Computed values

crystal; symmetry; functional; result
orthorhombic La₂CrSbO₇; Imma; r2SCAN+U; "hole effective mass along the a axis 1.4 m_e; c-axis hole mass mh,c 2.0 m_e; hole effective mass along [010] 3.6 m_e"
monoclinic Tl₂PrBiS₄; P2/m; r2SCAN+rVV10; "hole effective mass at 6° from the c* axis 0.30 m_e; hole effective mass along [010] 0.51 m_e; hole mass 6° off the a-axis 0.54 m_e"
tetragonal caesium tetraphenylborate; I-42m; r2SCAN+rVV10; "effective mass of holes in the a–b plane 24 m_e; c-axis hole mass mh,c 26 m_e"
trigonal NaTlCeF₆; P-31c; r2SCAN; "effective mass of holes in the a–b plane 15 m_e; c-axis hole mass mh,c 3.2 m_e"
orthorhombic SrTm₂S₄; Pnma; r2SCAN; "hole effective mass along the a axis 0.48 m_e; c-axis hole mass mh,c 1.4 m_e; hole effective mass along [010] 2.5 m_e"
monoclinic La₄PtO₇; C2/m; r2SCAN; "hole effective mass along [010] 0.68 m_e; c-axis hole mass mh,c 4.9 m_e"
trigonal KSeO₃F; P-3m1; r2SCAN; effective mass of holes in the a–b plane 3.4 m_e
monoclinic Tl₂PaF₇; C2/c; r2SCAN; "hole effective mass along [010] 1.5 m_e; hole effective mass at 19° from the c* axis 1.7 m_e; hole mass 19° off the a-axis 4.5 m_e"